When TaBiO5 (space group No. 15) is calculated with TM, the electron band mass is 1.13 mₑ. We ran PBEsol+SOC on Mn2FeAl (space group No. 123) and found that its magnetic moment is 1.34 μB per atom. When MoVIr2 (space group No. 123) is calculated with SCAN, the average DOS within approximately ±0.2 eV of the Fermi level is 0.801 states/eV per atom and the Fermi-surface average of vF is 4.836 10⁵ m/s. We ran vdW-DF-C09 on TiMoS2Te2 (space group P-6m2) and found that its magnetic moment is 0.00 μB per atom.